PBEsol predicts that monoclinic Br6CsGe2K [Pm] has a formation energy from the elements of -1.21 eV/atom. WC gives monoclinic Ge3Sn [C2/m] (remark: doubtful: it includes the strain energy of another functional's geometry) a relative energy vs. P-4m2 ordering of -5.079 meV per atom. PBEsol gives CoAg [Cmmm] a total magnetic moment per atom of 0.83 Bohr magnetons per atom. r²SCAN gives Sb2AlP2As [P3m1] a mean atomic volume of 30.3 Å³ per atom.